Calculated properties

Task: estimate the r2SCAN+U result for In2MoO5 in Cmcm, orthorhombic.
Answer: largest atomic magnetic moment 1.07 μB, saturation magnetisation μ_0M_s 0.00 T and energy change from FM to the most stable non-FM ordering -14 meV per magnetic atom